First-principles data

C40 VSi2(0001) (P6222), 6.3 Å thin film by RPBE -> density of states within about 0.2 eV of the Fermi level 0.598 states/eV per atom, spin polarisation near the Fermi level -5.34 %, largest spin moment on one atom 1.151 μB